GaO (space group Immm), (010) surface, 4.0 Å film by r2SCAN → electron affinity χ 2.75 eV
AgAlS2 (space group Pna21), (100) surface, 9.9 Å film by r2SCAN → electron affinity χ 3.93 eV
monoclinic Tl2ReCl2Br4(0 0 1) surface (space group C2/m), 11.8 Å film by r2SCAN (remark: not the ground state) → electron affinity χ 4.65 eV
monoclinic In3AlN3P(0 1 0) surface (space group Cm), 10.7 Å film by HSE06 → electron affinity χ 3.93 eV
MoTe2, two-dimensional crystal by LDA → electron affinity χ 4.17 eV
tetragonal BaWO4(0 0 1) surface, 12.5 Å film by LDA → electron affinity χ 2.77 eV
monoclinic Ge2Si(1 0 0) surface (space group P2/m), 10.3 Å film, hydrogen-capped by HSE12s → electron affinity χ 3.19 eV
orthorhombic Mg2SiO4(0 0 1) surface (space group Fddd), 5.4 Å film by PBEsol → electron affinity χ 3.54 eV
rhombohedral CoSnF6(10-10) surface (space group R-3), 6.0 Å film by HSE06 → electron affinity χ 5.01 eV
CsBaIrH6 (space group F-43m), (110) surface, 5.8 Å film by vdW-DF → electron affinity χ 0.67 eV
monoclinic ordered MoS0.5Se0.5Te (space group Cm), two-dimensional crystal, 4 layers by rVV10 (remark: doubtful) → electron affinity χ 4.61 eV
monoclinic CaOCl (space group C2/m), two-dimensional crystal, 1 layer by v2-sregTM → electron affinity χ 4.14 eV